Computed values

compound	space group	case	functional	Zr–neighbour distance averaged over the 16 closest atoms [Å]	Sc–neighbour distance averaged over the 16 closest atoms [Å]
ZrScCu2Si2	P21/m	1 + 1 superlattice	r2SCAN	3.030	3.034